DFT results

The band of the skeletal bend at Si bonded to C and three O (mixed with the symmetric Si-O stretch of O bonded to two Si; the higher in wavenumber of 2 such; one mode per cell) at the reacting site after the step O-H* + SiPh(OMe)3 → O-SiPh(OMe)2* + MeOH on amorphous SiO2 with 4.1 OH per nm² (1.5 nm² cell) was studied in r2SCAN+rVV10 (remark: such values missed their lab check in r2SCAN+rVV10; one small patch, and a learned potential made the glass; the product may have lower forms; less sure, as it couples to atoms that were held), where its harmonic frequency equals 770 cm-1.